First-principles data

When beta-GeTe (2 GPa) is calculated with vdW-DF, the c$_{11}$ is 135.2 GPa.

When the niobium molybdenum telluride Nb$_{2}$MoTe$_{6}$ (C2/m, No. 12) is calculated with vdW-DF2 (remark: doubtful), the density of states within about 0.2 eV of the Fermi energy is 0.390 states/eV per atom.

We ran DFT (PBEsol) on CdMn3Se2Te2 (R3m) (at 1.5 GPa) (remark: not the ground state) and found that its total magnetic moment per atom is 1.8 μ_B/atom.

When the barium gallium vanadium oxide Ba$_{2}$GaVO$_{6}$ (Fm$\bar{3}$m, No. 225) is calculated with r2SCAN meta-GGA, the formation energy per atom is -2.8 eV per atom.